AgSbSe (#62), (201) facet / r2SCAN+rVV10 (remark: perhaps lowered by a distortion) / surface energy γ 0.40 J/m2